Simulation summary

Task: estimate the rev-vdW-DF2 result for substitutional P at the Mo site 1.1 Å below the Si-terminated (112) surface of tetragonal MoSi₂ (P relaxes off the site).
Answer: height of P above the clean surface's top atoms 0.88 Å, displacement of P from the lattice site 2.20 Å, distance from P to the nearest Si 2.25 Å, Bader charge of P -1.02 e and largest displacement of a host atom 0.87 Å